According to r2SCAN, cubic Ho4PtTl (F-43m) (remark: 4f moments left out) has a net spin moment of 0.00 μB per atom.
At the r2SCAN level, PbMgTeO6 (P-31c) shows a net spin moment of 0.00 μB per atom.
At the r2SCAN level, cubic Cu6GeMoS8 (F-43m) shows a net spin moment of 0.00 μB per atom.
At the r2SCAN level, orthorhombic La4FeIr5 (Pmna) shows a net spin moment of 0.00 μB per atom.
At the r2SCAN level, rhombohedral Li6LaSb3 (R-3m) shows a net spin moment of 0.00 μB per atom.
At the r2SCAN+rVV10 level, rhombohedral MgGaAsS (R3m) shows a net spin moment of 0.00 μB per atom.
At the r2SCAN+U level, monoclinic BaBi2O4 (C2/c) shows a net spin moment of 0.00 μB per atom.
According to r2SCAN+rVV10, cubic Ca3MgS4 (Pm-3m) has a net spin moment of 0.00 μB per atom.